Simulation summary

Calculations on a Sb atom occupying a W lattice site in tungstenite (WS2) (P63/mmc, No. 194) with r²SCAN+rVV10 with HSE06 band edges (remark: this method missed its lab check) yield a highest thermodynamically stable charge state of 0.00 e.